Simulation summary

Q: What does MACE-MPA-0 (machine-learned potential) give for Fe3Co2Mn [P-3m1]?
A: The Voigt–Reuss–Hill shear modulus is 85.85 GPa, the modulus of elasticity (Hill average) is 219.9 GPa, the single-crystal elastic constant C11 is 320.2 GPa, the single-crystal elastic constant C12 is 107.9 GPa, the single-crystal elastic constant C13 is 72.82 GPa and the single-crystal elastic constant C33 is 356.8 GPa.

Task: estimate the rev-vdW-DF2 result for hexagonal CrWP2Cl2 [No. 187] (at 0.5 GPa).
Answer: relative change in volume ΔV/V0 -0.872 %